With ωB97M-V//ωB97X-D3(BJ), we obtain for the gas-phase dissociative electron attachment e⁻ + AsMe2(OiPr) → AsMe2⁻ + OiPr (remark: not checked against measurements) a minimum energy thermochemically required for the reaction at 0 K of 2.47 eV.